Simulation summary

Calculations on the Sc-Mg-Pt compound Sc$_{3}$MgPt$_{2}$ (space group P4/mmm) with DFT (r2SCAN) yield a unscreened plasma energy of free electrons of 4.82 eV, a least unscreened plasma energy over polarisations of 3.18 eV, a lowest plasmon of 12.24 eV, a plasmonic quality −ε1/ε2 at 633 nm of 0.37, a sunlight absorbed by an opaque piece of 40 % and a daylight through a 10 nm film of 40 %.
Calculations on the Hf-Ir-Zn-Ga compound HfIr$_{4}$Zn$_{2}$Ga (space group P4/mmm) with DFT (r2SCAN) yield a quadrupole coupling size (Ga) of 0.814 MHz and a highest NQR line (Ga) of 0.407 MHz.
With r2SCAN+rVV10, we obtain for C$_{6}$H$_{4}$N$_{3}$NaO$_{3}$S (space group P2$_{1}$/c) a mean Bader basin volume (Na) of 7.9 Å³, a mean Bader basin volume (C) of 11.6 Å³, a mean Bader basin volume (O) of 17.1 Å³, a mean Bader basin volume (N) of 15.3 Å³, a mean Bader basin volume (H) of 6.6 Å³ and a mean Bader basin volume (S) of 5.1 Å³.
Calculations on thorium protactinium oxide (ThPa$_{3}$O$_{8}$) (space group R$\bar{3}$m) with DFT (r2SCAN) yield an interband ε2 (3 eV) of 0.38 and an interband ε2 (5 eV) of 1.0.
Calculations on silver iridium oxide (AgIr$_{2}$O$_{6}$) (space group P$\bar{3}$1m) with DFT (r2SCAN) yield a largest spin moment within a sphere of 0.53 μB.
Calculations on the Y-Co-Ni compound Y$_{3}$Co$_{7}$Ni$_{2}$ (space group R$\bar{3}$m) with DFT (r2SCAN) yield an electrons per atom (filled shells, Y 4d) of 2.4, a band centre from the Fermi level (filled shells, Y 4d) of -2.53 eV, an electrons per atom (filled shells, Co 3d) of 7.8, a band centre from the Fermi level (filled shells, Co 3d) of -2.48 eV, an electrons per atom (filled shells, Ni 3d) of 8.8 and a band centre from the Fermi level (filled shells, Ni 3d) of -2.00 eV.
With r2SCAN+rVV10, we obtain for potassium cerium cobalt selenide (KCeCoSe$_{3}$) (space group Cmcm) an electrons per atom (filled shells, K 3p) of 6.0, a band centre from the Fermi level (filled shells, K 3p) of -14.14 eV, an electrons per atom (filled shells, Ce 5d) of 2.0, an electrons per atom (filled shells, Ce 4f) of 1.2, a band centre from the Fermi level (filled shells, Ce 4f) of -0.55 eV and an electrons per atom (filled shells, Co 3d) of 7.5.
Calculations on C15H14CoN2O4 (space group P-1) with r2SCAN+rVV10 yield an elastic constant (C24) of -4.5 GPa, an elastic constant (C25) of -3.4 GPa, an elastic constant (C26) of 1.2 GPa, an elastic constant (C34) of -10.6 GPa, an elastic constant (C35) of 37.4 GPa and an elastic constant (C36) of -7.7 GPa.
Calculations on manganese scandium tantalum oxide (Mn$_{2}$ScTaO$_{6}$) (space group P2$_{1}$/c) with r2SCAN+U yield a net moment of 0.00 μB per atom.
With DFT (r2SCAN), we obtain for uranium titanium oxide (UTiO$_{5}$) (space group C2/c) an electrons per atom (filled shells, O 2p) of 4.6 and a band centre from the valence band top (filled shells, O 2p) of -2.30 eV.
Calculations on the La-Ni-Ga compound La$_{2}$NiGa$_{6}$ (space group Fm$\bar{3}$m) with DFT (r2SCAN) yield an electrons per atom (filled shells, La 5d) of 2.4, a band centre from the Fermi level (filled shells, La 5d) of -2.60 eV, an electrons per atom (filled shells, La 4f) of 0.2, a band centre from the Fermi level (filled shells, La 4f) of -1.59 eV, an electrons per atom (filled shells, Ni 3d) of 8.8 and a band centre from the Fermi level (filled shells, Ni 3d) of -2.04 eV.
With r2SCAN+U, we obtain for Bi4CoFe3O12 (space group P1) a sizes of spin moments (with spin-orbit coupling, Co) of 2.74 μB and a sizes of spin moments (with spin-orbit coupling, Fe) of 3.75 μB.
With DFT (r2SCAN), we obtain for La4ZnIn (space group C2/m) a states at the Fermi level per eV per atom of its element (La 5d) of 0.73, a states at the Fermi level per eV per atom of its element (La 4f) of 0.11, a states at the Fermi level per eV per atom of its element (Zn 3d) of 0.009, a states at the Fermi level per eV per atom of its element (In 5s) of 0.034 and a states at the Fermi level per eV per atom of its element (In 5p) of 0.51.
With DFT (r2SCAN), we obtain for ordered BaSr$_{1.5}$Ca$_{0.5}$MgSi$_{2}$O$_{8}$ (space group Pm) a mean Bader basin volume (Ba) of 22.6 Å³, a mean Bader basin volume (Sr) of 15.7 Å³, a mean Bader basin volume (Ca) of 12.5 Å³, a mean Bader basin volume (Mg) of 4.5 Å³, a mean Bader basin volume (Si) of 2.8 Å³ and a mean Bader basin volume (O) of 14.8 Å³.
With DFT (r2SCAN), we obtain for AgTa2O6 (space group C2/m) an electron mass (at 15° from the normal to the ab plane) of 1.0 m_e, an electron mass (along b) of 5.3 m_e and an electron mass (at 15° from a) of 8.1 m_e.
With DFT (r2SCAN), we obtain for the Ta-Fe-Ni-Al compound TaFeNiAl (space group F$\bar{4}$3m) a site moments (Fe) of 1.39 μB and a site moments (Ni) of 0.69 μB.
Calculations on Eu5Sn3H (space group I4/mcm) with DFT (r2SCAN) yield a net moment of 0.00 μB per atom.
With DFT (r2SCAN), we obtain for the Ba-Sr-Au compound Ba$_{3}$Sr$_{2}$Au$_{4}$ (space group C2/m) a nearest neighbours (Sr–Au) of 3.11 Å and a nearest neighbours (Ba–Au) of 3.29 Å.
With DFT (r2SCAN), we obtain for MgPtGa5 (space group P4/mmm) a resistivity times mean free path along worst axis of 11.9 ×10⁻¹⁶ Ω m².
Calculations on C4H9N9O5 (space group P-1) with r2SCAN+rVV10 yield a shear modulus of 11.9 GPa, a Young's modulus of 30.8 GPa, a Poisson ratio of 0.30, a density of 1.86 g/cm³, a hydrostatic bulk modulus of 19.4 GPa and a universal anisotropy index of 4.6.
Calculations on TaGa$_{2}$SbO$_{8}$ (space group Cmmm) with r2SCAN shifted to the HSE06 gap yield a refractive index at 589 nm (along a) of 2.10, a refractive index at 589 nm (along b) of 1.97 and a refractive index at 589 nm (along c) of 2.13.
Calculations on indium gallium chromium chloride (In$_{2}$GaCrCl$_{6}$) (space group R$\bar{3}$) with hybrid DFT (HSE06) yield a sizes of the largest moments within atomic spheres (Cr) of 2.77 μB.
With DFT (r2SCAN), we obtain for ordered Sr$_{0.5}$Ca$_{0.5}$SO$_{4}$ (space group P$\bar{3}$m1) a distance to the next valence band of 0.03 eV.
Calculations on CaYMgGa (space group F-43m) with DFT (r2SCAN) yield a states at the Fermi level per eV per atom of its element (Ca 3d) of 0.45, a states at the Fermi level per eV per atom of its element (Y 4d) of 0.75, a states at the Fermi level per eV per atom of its element (Ga 4s) of 0.036 and a states at the Fermi level per eV per atom of its element (Ga 4p) of 0.092.